Calculated properties

When Sc$_2$CoPt$_3$Ag$_2$ (space group Fmmm, no. 69) is calculated with r2SCAN+rVV10 (remark: doubtful: the cell and its end members may not have kept one structure), the energy of mixing from ScPt2Ag and ScCo2Ag in the P4/mmm structure is 18.18 meV/atom.
When ScCoPtAg (space group Pmmm) is calculated with r2SCAN+rVV10 (remark: doubtful: the cell and its end members may not have kept one structure), the energy of mixing from ScPt2Ag and ScCo2Ag in the P4/mmm structure is 10.02 meV/atom.